| compound | space group | system | method | remark | highest zone-center phonon [cm⁻¹] |
|---|---|---|---|---|---|
| rhombohedral Ge4Si | R3m, #160 | - | GFN1-xTB (tight binding) | without LO-TO splitting | 318 |
| monoclinic ScBiS2 | C2/c, #15 | -0.8% uniaxial strain parallel to [010] | r2SCAN | without LO-TO splitting | 357 |
| trigonal LaTiTaO6 | P-31c, #163 | - | PBEsol | without LO-TO splitting | 742 |
| orthorhombic KAgSe | Cmcm, #63 | - | r2SCAN | without LO-TO splitting | 243 |
| spinel cadmium aluminate | - | [110], [001] shear strain component = +3% | r2SCAN | without LO-TO splitting | 790 |
| tetragonal SrPdAuSi2 | I-4m2, #119 | -2.4% uniaxial strain parallel to [110] | HSE06 | doubtful: the k-mesh, or the interpolation on it, may be too coarse; without LO-TO splitting | 344 |
| rhombohedral YGaCO | R-3m, #166 | at the lattice parameters of YAlCO | r2SCAN | without LO-TO splitting | 690 |
| trigonal Zr2S2SeTe | P3m1, #156 | (0001) biaxial strain, ε∥ = +1.5%, ε⊥ = 0 | r2SCAN+D3(BJ) | without LO-TO splitting | 309 |